Computed values

Calculations on the neutral vanadium vacancy (Vac(V)) in V2IrB2 [Pnnm] (4g (0.32, 0.87, 0), vanadium-rich growth) with r²SCAN yield a defect formation energy without geometry optimisation of 3.36 eV and a total magnetic moment change ΔM of 0.0 μ_B.

With r²SCAN, we obtain for a random alloy of Au(Al1−xInx)2 (x = 0.262) [Fm-3m] an average Au–Al nearest-neighbor distance of 2.64 Å and an average Au–In nearest-neighbor distance of 2.76 Å.

Calculations on the (10-11) surface of Sc3GaO6 [R-3] (ending in half a plane of Sc over O and O and, on the other side, ending in half a plane of Sc over O and ScO2) with r²SCAN yield a γ_avg of 1.63 J m-2, an energy of occupied surface states above the valence band maximum of 0.67 eV, an empty surface state depth below E_C of 0.88 eV and a mean direction-averaged surface stress (tensile positive) of 1.4 N/m.

With r²SCAN+U, we obtain for a random alloy of VxTi1−xO2 (x = 0.25) [Pnma] an average V–O nearest-neighbor distance of 1.94 Å and an average Ti–O nearest-neighbor distance of 1.97 Å.

Calculations on the neutral Nb vacancy (V(Nb)) in Ca4Nb2O9 [P2_1/c] (Wyckoff 4e, x = 0.18, y = 0.51, z = 0.34, niobium-rich growth conditions) with r²SCAN yield a defect formation enthalpy ΔH_f of 14.44 eV.

With r²SCAN+rVV10, we obtain for Y6FeSb2 [P-62m] a heat of formation of -0.64 eV/atom.

With r²SCAN+rVV10, we obtain for Ba4PtAg [C2/c] an energy per unit area required to peel a layer from the bulk of 35.8 meV Å⁻², an energy per atom required to isolate a layer from the bulk of 183 meV/atom, a density of states D(E_F) of the free-standing layer of 0.77 per eV per atom, a monolayer work function of 2.40 eV and a vertical distance between the top and bottom atoms of a layer of 6.79 Å.

With r²SCAN with HSE06 band edges, we obtain for As on Al's site in GaAl3As4 [P-43m] a (2+/+) double donor level above the valence band of 0.62 eV, a (2+/+) double donor level below the conduction band of 1.28 eV, a (+/0) donor level above the valence band of 1.07 eV and a donor ionization energy (+/0) of 0.82 eV.